Simulation summary

compound  system  method  remark  result
a 6-layer stack of WS2 in AbA CaC BcB CaC AbA BcB stacking  sites lettered from the bottom, anions in capitals  LDA  not checked against measurements; the LDA lacks long-range dispersion  binding energy per interface between layers 12.09 meV/Å^2
a parallel bilayer of CdI2-type ZnI2 sliding from AbC AbC to AbC BcA stacking  sites lettered from the bottom, anions in capitals  optB86b-vdW  not checked against measurements; sensitive to the choice of valence shells  interlayer binding energy (AbC AbC stacking) 16.85 meV/Å^2; barrier for layer sliding away from the AbC AbC registry 17.81 meV per unit cell; areal sliding energy barrier out of AbC AbC stacking 1.266 meV/Å^2; sliding barrier relative to AbC BcA stacking 12.13 meV per unit cell; peak shear stress τ_max, sliding from the AbC AbC stacking 247 MPa
InSe/Ga2Te3 heterobilayer with polar α-In2Se3-type Ga2Te3  1×1 on 1×1 supercell, polar layer strained to match, polarization pointing away from InSe, which sits on the sixfold-coordinated side  optB86b-vdW  not checked against measurements; rough, as the gap is nearly or fully closed; sensitive to the choice of valence shells  layer-layer binding energy 20.25 meV/Å^2; interlayer spacing d (between the facing atomic planes) 3.120 Å
MoS2 multilayer of 6 layers in the AbA BcB CaC BcB CaC AbA stacking order  site order: bottom to top, uppercase = anion  rev-vdW-DF2  not checked against measurements; this method probably binds layers somewhat too strongly  binding energy per interface between layers 22.66 meV/Å^2
GaSe-type InTe in a parallel bilayer, interlayer slip from the AbbA BccB to the AbbA CaaC stacking  site order: bottom to top, uppercase = anion  optB86b-vdW  not checked against measurements; sensitive to the choice of valence shells  layer-layer binding energy 18.24 meV/Å^2; sliding energy barrier 25.51 meV per unit cell; sliding energy barrier per unit area 1.586 meV/Å^2; theoretical shear strength for interlayer slip 322 MPa
WSe2 multilayer of 6 layers in the AbA BcB CaC BcB CaC AbA stacking order  site order: bottom to top, uppercase = anion  LDA  not checked against measurements; the LDA lacks long-range dispersion  binding energy per interface between layers 12.44 meV/Å^2
parallel bilayer of H-WTe2 on PtS2 sliding from AbC AbA to AbC BcB stacking  stacking listed bottom to top, anions in uppercase, layers strained to a common in-plane lattice constant  optB86b-vdW  not checked against measurements; sensitive to the choice of valence shells  interlayer binding energy (in AbC BcB stacking) 24.42 meV/Å²; sliding barrier (out of AbC BcB stacking) 28.04 meV per unit cell; sliding barrier per area (out of AbC BcB stacking) 2.590 meV/Å²; sliding barrier (out of AbC AbA stacking) 14.40 meV per unit cell; peak interlayer shear stress (out of AbC BcB stacking) 554 MPa